With r2SCAN, we obtain for the Ni-Pd-Cu compound NiPdCu in I4mm, #107 a nickel 3d occupation number per atom of 8.8, an occupied Ni 3d band center relative to the Fermi level of -1.88 eV, a palladium 4d occupation number per atom of 9.4, an occupied Pd 4d band center relative to the Fermi level of -3.08 eV, a copper 3d occupation number per atom of 9.8 and an occupied Cu 3d band center relative to the Fermi level of -2.67 eV.